Relaxed structures from a DFT study of Si on Hf's site near the interface of amorphous HfO2 on amorphous In3GaZn2O8

They can include metastable forms and reference structures, such as a clean host or a free molecule. Learned potentials proposed many of the starting structures, and made any amorphous part.

A periodic cell (Ga10Hf39In30O160SiZn20, charge +2), relaxed in HSE06:
260
Lattice="11 0 0 0 11 0 0 0 26.6804" pbc="T T T"
O 4.391 5.765 0.31
In 1.753 9.211 0.276
O 5.085 0.001 0.509
Ga 0.836 4.057 0.75
O 3.529 8.274 0.699
In 9.652 1.802 0.945
O 10.504 5.363 0.9
Zn 5.086 1.853 1.113
O 0.452 7.734 1.087
O 7.065 5.285 1.397
Zn 6.917 7.371 1.414
O 8.874 7.343 1.513
O 7.454 9.683 1.457
In 9.623 9.388 1.789
In 1.913 0.919 1.912
O 0.607 2.559 1.895
O 0.711 10.178 1.893
O 1.953 5.053 1.954
In 4.868 9.514 1.963
In 3.68 6.515 2.084
Zn 7.23 0.39 2.356
O 3.568 2.131 2.435
Zn 5.947 4.123 2.411
In 8.914 5.268 2.355
Ga 0.758 6.447 2.409
O 9.25 0.404 2.484
O 6.469 2.272 2.5
O 5.402 7.616 2.747
O 9.191 3.208 2.783
O 3.113 10.392 2.918
Zn 3.032 3.807 3.262
O 2.144 7.357 3.257
O 4.618 5.03 3.425
O 5.757 10.692 3.57
O 10.496 5.994 3.65
In 1.535 9.239 3.713
Zn 4.188 0.83 3.861
O 10.25 9.091 3.889
Zn 7.771 2.451 3.968
In 10.997 3.335 4.014
O 7.9 5.636 4.244
O 0.637 1.279 4.34
In 9.926 0.107 4.535
O 1.843 3.991 4.742
In 5.749 6.577 4.659
In 9.222 7.391 4.687
O 7.991 0.673 4.94
O 7.258 8.094 4.899
In 6.602 9.928 5.351
O 3.435 1.29 5.524
O 7.053 3.101 5.679
O 9.792 3.683 5.657
O 3.807 6.904 5.705
O 1.818 9.283 5.772
Ga 8.08 4.66 5.856
In 2.563 5.26 6.209
In 1.494 1.111 6.28
O 6.299 5.511 6.351
O 4.715 9.7 6.378
O 10.617 0.014 6.561
O 9.871 7.906 6.58
Ga 3.321 8.458 6.555
Ga 4.233 0.406 6.936
In 7.603 1.439 6.933
Zn 5.484 3.605 6.866
Zn 0.281 9.16 7.001
O 7.418 10.381 7.224
O 5.543 1.585 7.415
O 3.798 4.25 7.482
O 8.778 5.292 7.48
O 0.991 5.485 7.497
In 10.537 3.958 7.681
O 2.714 0.302 7.952
O 0.801 2.231 7.957
Ga 9.112 7.026 7.961
O 9.035 2.304 8.1
Zn 6.331 6.058 8.164
O 2.772 8.108 8.299
In 10.263 0.573 8.594
O 6.289 4.097 8.831
O 7.499 7.553 8.765
O 0.442 9.757 8.912
Zn 1.415 6.702 8.979
In 6.998 9.667 9.096
O 10.367 7 9.319
Zn 5.384 1.366 9.421
Zn 2.1 1.941 9.379
In 4.248 4.485 9.514
In 2.576 9.819 9.542
O 5.013 10.425 9.599
O 7.245 1.287 9.791
In 7.973 3.354 9.761
O 9.981 4.234 9.843
O 5.201 6.441 9.812
O 8.995 10.037 9.772
O 3.938 2.486 9.929
O 2.595 5.635 10.278
Ga 10.456 8.782 10.283
O 10.361 1.185 10.563
O 2.262 0.47 10.79
Ga 9.743 5.895 10.82
O 1.246 7.996 10.785
In 6.922 7.065 10.973
In 3.678 7.214 11.076
O 1.584 2.981 11.241
O 7.934 5.282 11.194
O 6.636 9.1 11.21
In 8.462 0.564 11.278
O 9.118 7.649 11.343
O 3.531 9.174 11.5
Ga 5.126 10.154 11.543
In 10.549 3.019 11.599
O 8.46 2.71 11.843
Zn 0.689 0.368 11.868
In 3.494 1.945 11.957
O 3.956 4.061 12.212
In 1.96 4.793 12.156
O 10.724 9.676 12.169
O 5.381 0.928 12.265
O 10.771 5.217 12.277
O 5.284 6.785 12.53
In 1.187 8.267 12.843
Zn 7.892 4.223 12.875
In 9.021 8.748 13.097
O 8.086 10.731 13.122
O 10.79 1.532 13.206
O 2.507 6.597 13.228
Ga 4.869 5.159 13.303
O 2.562 1.082 13.643
O 5.138 9.895 13.635
O 6.338 4.272 13.909
Zn 5.777 8.092 13.944
O 10.563 7.426 13.964
O 1.14 3.946 14.055
O 7.623 7.685 14.086
Hf 6.294 0.476 14.215
Zn 3.314 10.387 14.315
Hf 10.902 5.532 14.461
Zn 9.662 0.648 14.555
O 9.031 4.61 14.59
O 2.128 8.824 14.663
Hf 1.121 2.012 14.768
O 4.204 5.329 15.057
O 5.231 2.019 15.175
O 7.999 0.583 15.442
Hf 3.065 7.071 15.351
O 0.391 0.086 15.466
Zn 8.035 6.711 15.628
O 10.196 2.59 15.671
O 4.839 8.017 15.675
Hf 5.681 4.012 15.844
O 1.344 6.084 15.824
Si 9.008 3.618 15.93
O 5.732 10.753 16.08
O 2.449 2.365 16.263
O 7.566 2.994 16.315
O 3.063 10.718 16.277
O 6.7 5.589 16.547
O 9.823 5.951 16.587
Hf 1.3 9.787 16.692
Hf 4.285 1.2 16.843
O 7.57 8.056 17.055
O 9.156 4.795 17.156
Hf 5.748 9.063 17.167
O 2.51 7.887 17.291
Hf 7.862 1.001 17.384
O 4.497 3.53 17.413
O 10.809 8.306 17.362
O 0.489 4.247 17.646
O 9.51 10.725 17.68
Hf 0.822 6.471 17.79
Hf 2.253 3.411 17.95
O 5.975 1.38 18.191
O 9.245 2.126 18.328
Hf 9.067 8.835 18.311
Hf 6.822 6.263 18.422
O 5.264 7.48 18.471
O 4.493 9.986 18.529
O 7.224 10.131 18.486
O 1.3 10.679 18.493
O 3.432 1.831 18.689
O 2.386 5.33 18.8
O 0.972 2.166 19.096
Hf 10.52 0.592 19.265
Hf 10.312 3.677 19.311
O 6.113 4.749 19.303
O 8.375 7.154 19.402
Hf 3.571 8.233 19.436
Hf 5.276 2.966 19.477
O 10.73 5.869 19.469
O 1.499 7.732 19.721
O 10.023 9.49 19.987
Hf 2.529 0.69 20.114
Hf 5.958 10.744 20.069
O 8.721 4.472 20.376
O 6.873 2.343 20.461
O 4.56 1.068 20.732
O 9.915 2.007 20.703
Hf 1.603 5.806 20.7
O 2.727 9.723 20.746
O 3.671 6.702 20.757
O 5.112 9.097 20.898
O 0.656 0.191 21.014
O 0.558 4.018 20.991
O 4.319 3.718 21.126
Hf 9.345 6.262 21.061
Hf 0.706 9.081 21.217
O 7.396 10.615 21.385
O 2.342 1.935 21.725
O 0.141 6.956 21.847
Hf 7.651 3.451 21.884
O 8.124 7.553 22.039
Hf 0.357 2.148 22.117
O 6.487 5.156 22.308
Hf 4.466 5.491 22.256
O 2.319 5.611 22.563
Hf 3.953 9.116 22.611
Hf 8.276 9.465 22.647
Hf 4.214 2.153 22.666
O 2.009 8.538 22.802
O 10.291 9.371 22.796
O 8.927 5.218 22.891
O 4.221 0.03 23.104
O 6.286 2.356 23.152
O 8.992 2.568 23.225
O 4.904 7.359 23.26
O 4.121 4.041 23.642
O 0.627 0.68 23.718
Hf 7.32 6.533 23.738
O 0.492 3.266 23.817
Hf 1.406 6.859 23.847
O 7.353 8.584 24.23
O 8.665 10.867 24.216
Hf 9.751 4.219 24.539
Hf 7.594 1.672 24.598
O 3.265 1.83 24.566
Hf 10.555 10.237 24.702
O 3.82 9.179 24.817
O 6.176 0.185 24.902
O 0.002 5.887 24.9
O 5.834 5.788 24.976
O 2.878 6.305 25.035
O 0.637 8.492 25.233
Hf 4.168 0.103 25.257
Hf 1.206 1.897 25.262
O 8.535 6.146 25.337
O 8.046 3.487 25.395
Hf 3.87 4.323 25.613
Hf 4.575 7.378 25.581
Hf 7.343 9.899 26.063
O 10.894 0.556 26.192
O 10.603 3.103 26.18
O 9.338 9.132 26.2
O 2.179 3.506 26.282
Zn 6.784 4.627 26.287
O 5.278 3.186 26.43
Hf 10.066 7.092 26.353
O 2.415 0.267 26.49
O 6.115 8.291 26.533
O 8.01 0.953 26.562

A periodic cell (Ga10Hf39In30O160SiZn20, charge +1, net moment 1 μB), relaxed in HSE06:
260
Lattice="11 0 0 0 11 0 0 0 26.6804" pbc="T T T"
O 4.388 5.773 0.305
In 1.753 9.21 0.262
O 5.071 0.017 0.516
Ga 0.838 4.056 0.747
O 3.528 8.279 0.698
In 9.659 1.8 0.937
O 10.511 5.367 0.904
Zn 5.077 1.864 1.117
O 0.455 7.736 1.083
O 7.067 5.292 1.395
Zn 6.918 7.378 1.408
O 7.452 9.684 1.45
O 8.876 7.346 1.512
In 9.62 9.392 1.784
In 1.919 0.92 1.892
O 0.608 2.558 1.895
O 0.708 10.182 1.884
O 1.955 5.054 1.953
In 4.867 9.519 1.957
In 3.679 6.522 2.079
Zn 7.226 0.4 2.331
O 3.564 2.135 2.442
Zn 5.945 4.131 2.403
In 8.914 5.272 2.356
Ga 0.756 6.446 2.404
O 9.246 0.409 2.483
O 6.471 2.282 2.499
O 5.402 7.621 2.745
O 9.192 3.213 2.789
O 3.11 10.397 2.915
Zn 3.031 3.815 3.266
O 2.14 7.361 3.252
O 4.619 5.036 3.421
O 5.756 10.701 3.562
O 10.494 6.004 3.651
In 1.526 9.245 3.702
Zn 4.178 0.828 3.869
O 10.243 9.097 3.886
Zn 7.766 2.454 3.973
In 10.996 3.335 4.021
O 7.898 5.641 4.247
O 0.631 1.284 4.349
In 9.919 0.112 4.537
O 1.842 4.005 4.745
In 5.745 6.583 4.662
In 9.217 7.397 4.69
O 7.986 0.681 4.948
O 7.253 8.103 4.895
In 6.597 9.94 5.348
O 3.43 1.288 5.534
O 7.049 3.107 5.687
O 9.791 3.688 5.661
O 3.799 6.91 5.697
O 1.806 9.296 5.76
Ga 8.078 4.664 5.861
In 2.56 5.266 6.223
In 1.489 1.095 6.289
O 6.296 5.521 6.357
O 4.707 9.705 6.367
Ga 3.309 8.468 6.544
O 10.604 0.015 6.563
O 9.869 7.904 6.583
In 7.597 1.444 6.948
Zn 5.484 3.612 6.889
Ga 4.229 0.405 6.952
Zn 0.277 9.162 7.005
O 7.403 10.384 7.228
O 5.536 1.592 7.421
O 3.801 4.271 7.5
O 8.777 5.292 7.482
O 0.986 5.487 7.507
In 10.532 3.957 7.693
O 2.704 0.288 7.956
O 0.801 2.229 7.961
Ga 9.116 7.022 7.97
O 9.033 2.308 8.108
Zn 6.319 6.058 8.178
O 2.749 8.116 8.276
In 10.256 0.579 8.604
O 6.285 4.104 8.845
O 7.499 7.547 8.766
O 0.425 9.765 8.907
Zn 1.418 6.707 8.995
In 6.991 9.656 9.099
O 10.365 7.001 9.33
Zn 5.383 1.368 9.435
Zn 2.09 1.931 9.391
In 4.234 4.49 9.544
In 2.555 9.799 9.559
O 5.009 10.43 9.589
O 7.243 1.315 9.799
In 7.969 3.373 9.792
O 9.979 4.239 9.846
O 5.2 6.436 9.836
O 8.985 10.048 9.771
O 3.928 2.483 9.926
O 2.583 5.651 10.295
Ga 10.446 8.793 10.292
O 10.365 1.194 10.575
O 2.253 0.466 10.795
Ga 9.748 5.899 10.842
O 1.244 8.034 10.769
In 6.937 7.056 10.989
In 3.701 7.194 11.144
O 7.948 5.277 11.231
O 6.609 9.081 11.185
In 8.461 0.579 11.283
O 1.586 2.988 11.257
O 9.12 7.663 11.354
O 3.532 9.17 11.506
Ga 5.122 10.151 11.539
In 10.551 3.028 11.618
Zn 0.692 0.386 11.899
O 8.467 2.718 11.864
In 3.493 1.952 11.963
O 3.957 4.08 12.185
In 1.946 4.805 12.186
O 10.731 9.692 12.173
O 5.359 0.911 12.259
O 10.749 5.201 12.297
O 5.344 6.778 12.552
In 1.223 8.292 12.833
Zn 7.969 4.226 12.955
In 9.048 8.765 13.121
O 8.023 10.701 13.071
O 10.787 1.546 13.233
O 2.582 6.631 13.171
Ga 4.902 5.142 13.291
O 2.548 1.096 13.642
O 5.153 9.878 13.659
O 6.339 4.198 13.87
O 10.625 7.435 13.93
Zn 5.849 8.084 13.971
O 1.138 3.969 14.079
O 7.685 7.672 14.121
Hf 6.316 0.443 14.217
Zn 3.326 10.414 14.315
Hf 10.897 5.565 14.548
Zn 9.71 0.724 14.652
O 9.018 4.615 14.718
O 2.166 8.831 14.655
Hf 1.128 2.049 14.791
O 4.238 5.326 15.035
O 5.213 1.978 15.153
Hf 3.124 7.084 15.338
O 8.038 0.468 15.419
O 0.444 0.109 15.493
Zn 8.168 6.658 15.648
O 10.186 2.586 15.731
O 4.894 8.012 15.683
Hf 5.713 3.977 15.816
O 1.451 6.068 15.803
Si 8.998 3.626 16.101
O 5.807 10.759 16.136
O 2.474 2.362 16.262
O 7.536 2.893 16.259
O 3.117 10.711 16.282
O 9.992 6.196 16.432
O 6.728 5.559 16.492
Hf 1.344 9.8 16.707
Hf 4.315 1.199 16.853
O 7.615 8.025 17.057
Hf 5.799 9.021 17.188
O 2.558 7.887 17.288
Hf 7.834 0.924 17.355
O 4.538 3.484 17.397
O 10.883 8.363 17.392
O 9.026 4.547 17.474
O 0.501 4.264 17.579
Hf 0.813 6.479 17.735
O 9.524 10.694 17.661
Hf 2.241 3.411 17.944
O 5.972 1.335 18.239
O 9.189 2.041 18.342
Hf 9.1 8.814 18.305
Hf 6.914 6.187 18.378
O 5.334 7.432 18.476
O 4.526 9.941 18.541
O 7.253 10.096 18.507
O 1.328 10.693 18.505
O 3.422 1.833 18.7
O 2.392 5.312 18.789
O 0.923 2.185 19.049
Hf 10.232 3.685 19.194
Hf 10.508 0.591 19.258
O 6.119 4.732 19.291
O 10.741 5.887 19.44
O 8.398 7.149 19.412
Hf 3.611 8.199 19.419
Hf 5.279 2.959 19.471
O 1.528 7.731 19.72
O 10.035 9.487 19.992
Hf 2.533 0.677 20.114
Hf 5.967 10.738 20.067
O 8.716 4.476 20.389
O 6.864 2.338 20.48
O 4.56 1.052 20.739
O 9.895 2.007 20.686
Hf 1.598 5.791 20.665
O 3.692 6.678 20.746
O 2.747 9.714 20.743
O 5.131 9.086 20.912
O 0.663 0.201 21.007
O 0.526 4.032 20.956
Hf 9.366 6.256 21.044
O 4.329 3.71 21.127
Hf 0.725 9.077 21.199
O 7.403 10.617 21.391
O 2.342 1.95 21.709
O 0.153 6.96 21.841
Hf 7.656 3.45 21.878
O 8.14 7.545 22.039
Hf 0.351 2.186 22.069
Hf 4.468 5.486 22.244
O 6.49 5.152 22.313
O 2.318 5.604 22.543
Hf 3.96 9.118 22.601
Hf 8.288 9.457 22.635
Hf 4.213 2.151 22.657
O 2.016 8.539 22.802
O 10.302 9.373 22.79
O 8.932 5.221 22.899
O 4.22 0.032 23.107
O 6.283 2.354 23.165
O 8.988 2.568 23.228
O 4.9 7.357 23.263
O 4.118 4.039 23.64
O 0.626 0.689 23.704
Hf 7.33 6.527 23.728
O 0.484 3.275 23.801
Hf 1.407 6.852 23.819
O 7.363 8.58 24.225
O 8.666 10.861 24.216
Hf 9.749 4.223 24.534
Hf 7.596 1.672 24.593
O 3.263 1.831 24.564
Hf 10.565 10.244 24.683
O 3.822 9.182 24.819
O 6.179 0.18 24.907
O 0.006 5.891 24.896
O 5.84 5.79 24.975
O 2.879 6.303 25.022
Hf 1.201 1.906 25.237
O 0.638 8.494 25.225
Hf 4.169 0.105 25.254
O 8.537 6.144 25.343
O 8.049 3.482 25.401
Hf 3.868 4.328 25.605
Hf 4.576 7.378 25.567
Hf 7.354 9.892 26.047
O 10.896 0.566 26.18
O 10.607 3.11 26.178
O 9.347 9.133 26.199
O 2.18 3.509 26.276
Zn 6.788 4.632 26.282
Hf 10.074 7.095 26.344
O 5.276 3.197 26.438
O 2.414 0.264 26.485
O 6.113 8.296 26.527
O 8.012 0.95 26.565

A periodic cell (Ga10Hf39In30O160SiZn20, charge +1, net moment 1 μB), relaxed in HSE06:
260
Lattice="11 0 0 0 11 0 0 0 26.6804" pbc="T T T"
O 4.384 5.78 0.324
In 1.745 9.222 0.27
O 5.09 0.007 0.512
Ga 0.84 4.06 0.747
O 3.516 8.282 0.709
In 9.663 1.802 0.942
O 10.515 5.375 0.906
Zn 5.096 1.855 1.117
O 0.439 7.756 1.099
O 7.07 5.283 1.396
Zn 6.915 7.364 1.409
O 8.87 7.349 1.527
O 7.451 9.694 1.466
In 9.622 9.391 1.79
In 1.923 0.925 1.904
O 0.614 2.563 1.895
O 0.71 10.195 1.89
O 1.955 5.057 1.952
In 4.874 9.515 1.96
In 3.675 6.524 2.097
Zn 7.236 0.395 2.376
O 3.576 2.134 2.441
Zn 5.944 4.125 2.402
In 8.917 5.27 2.357
Ga 0.752 6.449 2.403
O 9.256 0.408 2.48
O 6.476 2.277 2.502
O 5.403 7.618 2.749
O 9.199 3.21 2.776
O 3.117 10.394 2.912
Zn 3.036 3.812 3.262
O 2.134 7.36 3.258
O 4.622 5.031 3.422
O 5.755 10.693 3.572
O 10.497 5.997 3.651
In 1.53 9.248 3.7
Zn 4.184 0.826 3.87
O 10.249 9.092 3.885
Zn 7.78 2.465 3.969
In 0.006 3.328 4.015
O 7.901 5.633 4.243
O 0.64 1.274 4.341
In 9.926 0.105 4.534
O 1.846 4.003 4.736
In 5.752 6.577 4.66
In 9.225 7.39 4.687
O 7.99 0.677 4.926
O 7.263 8.096 4.886
In 6.604 9.927 5.348
O 3.433 1.267 5.535
O 9.794 3.68 5.648
O 7.053 3.103 5.676
O 3.802 6.903 5.682
O 1.817 9.301 5.756
Ga 8.079 4.659 5.859
In 2.561 5.264 6.215
In 1.496 1.061 6.284
O 6.301 5.514 6.348
O 4.721 9.683 6.37
Ga 3.314 8.456 6.536
O 9.885 7.883 6.58
O 10.611 10.988 6.552
In 7.607 1.437 6.927
Zn 5.48 3.597 6.875
Ga 4.232 0.38 6.951
Zn 0.293 9.137 7.009
O 7.437 10.375 7.209
O 5.546 1.569 7.387
O 3.797 4.26 7.484
O 8.78 5.276 7.482
O 0.988 5.483 7.498
In 10.552 3.938 7.675
O 0.812 2.201 7.946
O 2.712 0.256 7.958
Ga 9.127 7.005 7.966
O 9.051 2.29 8.081
Zn 6.33 6.033 8.173
O 2.739 8.093 8.258
In 10.258 0.554 8.586
O 7.502 7.546 8.737
O 6.273 4.07 8.805
O 0.431 9.746 8.909
Zn 1.424 6.685 9.005
In 7.011 9.655 9.078
O 10.364 6.992 9.338
Zn 5.414 1.364 9.395
Zn 2.102 1.896 9.375
In 4.232 4.479 9.529
In 2.559 9.755 9.562
O 5.04 10.425 9.562
In 7.985 3.373 9.749
O 7.27 1.291 9.755
O 10.027 4.203 9.802
O 5.207 6.422 9.827
O 8.999 10.02 9.771
O 3.947 2.459 9.882
O 2.594 5.644 10.296
Ga 10.448 8.772 10.304
O 10.382 1.159 10.559
O 2.284 0.429 10.794
Ga 9.758 5.851 10.827
O 1.248 8.035 10.78
In 6.964 7.053 10.933
O 7.937 5.244 11.052
O 1.627 2.944 11.238
In 3.74 7.155 11.18
O 6.643 9.082 11.183
In 8.46 0.569 11.262
O 9.118 7.61 11.383
O 3.586 9.139 11.48
Ga 5.15 10.145 11.501
In 10.579 3.01 11.568
Zn 0.689 0.325 11.839
O 8.489 2.721 11.818
In 3.54 1.94 11.908
O 3.981 4.073 12.135
O 5.414 0.902 12.231
In 1.96 4.777 12.192
O 10.821 5.153 12.23
O 10.724 9.654 12.211
O 5.451 6.72 12.569
Zn 7.926 4.244 12.882
In 1.18 8.187 12.859
O 2.663 6.626 13.146
O 8.132 10.751 13.097
O 10.816 1.534 13.212
In 9.1 8.619 13.187
Ga 4.94 5.081 13.287
O 2.643 1.06 13.615
O 5.156 9.901 13.663
O 6.294 4.003 13.849
Zn 5.797 8.084 13.942
O 1.157 3.876 14.027
O 10.664 7.372 14.014
O 8.771 5.448 14.068
Hf 6.347 0.447 14.191
Zn 3.356 10.325 14.299
Zn 9.678 0.516 14.388
O 7.61 8.212 14.439
Hf 10.681 5.317 14.562
Hf 1.244 1.959 14.673
O 2.131 8.811 14.665
O 4.223 5.278 15.007
O 5.208 1.898 15.191
Hf 3.058 6.996 15.315
O 8.079 0.732 15.352
O 0.38 0.157 15.491
Zn 8.043 6.623 15.451
O 9.912 3.518 15.566
O 4.818 7.981 15.655
Hf 5.703 3.94 15.815
O 1.412 5.972 15.829
O 3.128 10.69 16.246
O 5.978 10.747 16.203
O 2.416 2.317 16.271
O 6.685 5.549 16.433
O 9.941 6.246 16.465
O 7.405 2.907 16.566
Hf 1.347 9.764 16.66
Si 8.936 3.45 16.838
Hf 4.31 1.155 16.89
O 7.624 7.913 17.12
Hf 5.813 8.885 17.161
Hf 7.697 0.806 17.274
O 2.497 7.872 17.263
O 4.507 3.435 17.381
O 10.857 8.386 17.378
O 0.409 4.246 17.671
Hf 0.797 6.479 17.72
O 9.424 10.747 17.714
O 9.357 2.231 17.937
Hf 2.206 3.396 17.927
O 8.799 4.709 17.87
O 5.933 1.266 18.316
Hf 7.075 6.073 18.338
Hf 9.065 8.793 18.327
O 5.348 7.381 18.469
O 4.52 9.896 18.492
O 7.224 10.012 18.517
O 1.327 10.701 18.456
O 3.41 1.835 18.707
O 2.365 5.293 18.786
O 0.967 2.186 19.094
Hf 10.566 0.58 19.2
O 6.076 4.75 19.279
Hf 10.277 3.764 19.353
Hf 3.657 8.171 19.412
Hf 5.272 2.976 19.473
O 10.764 5.901 19.518
O 8.424 7.175 19.477
O 1.548 7.736 19.738
O 10.074 9.501 19.963
Hf 5.927 10.696 20.035
Hf 2.531 0.703 20.137
O 6.883 2.408 20.472
O 8.737 4.511 20.526
O 9.874 1.996 20.551
Hf 1.617 5.816 20.675
O 2.735 9.736 20.744
O 4.554 1.046 20.752
O 3.68 6.646 20.751
O 5.093 9.048 20.894
O 0.64 0.213 20.989
O 0.532 4.019 21.03
O 4.332 3.703 21.148
Hf 9.362 6.312 21.118
Hf 0.732 9.082 21.196
O 7.361 10.614 21.372
O 2.312 1.944 21.747
Hf 7.594 3.494 21.92
O 0.165 6.987 21.879
Hf 0.299 2.152 22.07
O 8.108 7.58 22.081
O 6.47 5.191 22.349
Hf 4.453 5.493 22.27
O 2.31 5.618 22.566
Hf 3.943 9.127 22.608
Hf 8.256 9.494 22.649
Hf 4.199 2.151 22.667
O 2.007 8.561 22.819
O 10.275 9.392 22.779
O 8.91 5.285 22.975
O 4.226 0.03 23.116
O 6.268 2.358 23.182
O 9.003 2.58 23.179
O 4.877 7.372 23.279
O 0.609 0.687 23.695
O 4.104 4.037 23.657
O 0.479 3.258 23.796
Hf 7.311 6.563 23.774
Hf 1.398 6.869 23.837
O 7.335 8.621 24.249
O 8.665 10.889 24.21
Hf 9.767 4.22 24.526
Hf 7.597 1.673 24.594
O 3.251 1.82 24.566
Hf 10.553 10.241 24.682
O 3.802 9.191 24.834
O 6.177 0.199 24.912
O 10.986 5.9 24.899
O 5.814 5.796 24.991
O 2.865 6.311 25.046
Hf 1.202 1.903 25.236
O 0.627 8.5 25.233
Hf 4.166 0.108 25.262
O 8.05 3.498 25.365
O 8.496 6.192 25.403
Hf 3.871 4.34 25.623
Hf 4.554 7.39 25.59
Hf 7.335 9.909 26.074
O 10.897 0.564 26.175
O 10.607 3.113 26.18
O 9.332 9.148 26.203
O 2.178 3.51 26.272
Zn 6.799 4.638 26.279
O 5.279 3.202 26.446
Hf 10.059 7.103 26.356
O 2.417 0.272 26.496
O 6.099 8.303 26.548
O 8.013 0.97 26.561
